## MoO (P42/mmc)
r²SCAN+U results
magnetic moment per atom: 0.00 Bohr magnetons per atom

## Lu5Zr2TiN8 (P-3m1), (10-12) surface
r2SCAN results
work function: 3.15 eV

## Os₅PtB₄ (P-6m2, no. 187)
r2SCAN results
theoretical density: 17.59 g/cm3
formation energy with respect to competing phases: 66 meV per atom
cohesive energy: 7.27 eV per atom
N(EF): 0.35 per eV per atom

## Cu₂ZnSnTe₂Se₂ (C2, no. 5), (111) surface
r²SCAN+rVV10 results
specific surface energy: 0.51 J m⁻²